Computed values

At the PBEsol level, the (11-20) surface of InScZnO4 (R3m) (5.1 Å film) shows a mean nearest-neighbour distance of 1.959 Å, a geometric slab thickness excluding atomic radii of 3.514 Å and a smallest interatomic separation of 1.880 Å.